LDA on r2SCAN geometries gives slip by 1/6[11-2] on the (111) plane in InSb (F-43m) (slip between the narrowly spaced planes (glide set), biaxial in-plane strain of +2%) (remark: not checked against measurements) an unstable SFE with out-of-plane relaxation only of 874 mJ/m² and a generalized stacking fault energy (GSFE) at the end of the slip path, relaxed only normal to the fault plane of 43.0 mJ/m².

PBEsol on r2SCAN geometries gives slip by 1/2[1-10] on (111) in ZnSe (F-43m) (in the shuffle set, with 10×10²⁰ free electrons per cm³) (remark: not checked against measurements) an unstable stacking-fault energy, also relaxed sideways of 532 mJ/m².